With HSE06 (relaxed in HSE06), we obtain for a H$_2$ molecule at an interstitial site in amorphous InGaZnO with an In:Ga:Zn ratio of 1:3:6 (remark: a learned potential made the glass; not checked against measurements) a H$_2$ dissociation barrier standard deviation (lowest single hop to M–H + OH, over sites next to voids, defect charge 0) of 0.29 eV and a standard deviation of the lowest single-hop H$_2$ migration barrier over void-adjacent sites in charge state 0 of 0.37 eV.
Calculations on an interstitial H$_2$ molecule in a-GaZnO with Ga:Zn = 1:1 with HISS (remark: a learned potential made the glass; not checked against measurements) yield a H$_2$ dissociation barrier standard deviation (lowest single hop to M–H + OH, over sites next to voids, defect charge 0) of 0.43 eV and a standard deviation of the lowest single-hop H$_2$ migration barrier over void-adjacent sites in charge state 0 of 0.47 eV.